DFT results

monoclinic CoMnNi$_2$ [#10]; GGA-PBEsol; DOS within ~0.2 eV of E$_F$ 1.232 states/eV per atom; average Fermi velocity 2.523 10⁵ m/s; spin polarization near the Fermi level -9.81 %; maximum spin magnetic moment on a single atom 2.414 Bohr magnetons
trigonal Mo$_2$Nb [#164]; DFT-LDA; DOS within ~0.2 eV of E$_F$ 0.525 states/eV per atom; average Fermi velocity 8.114 10⁵ m/s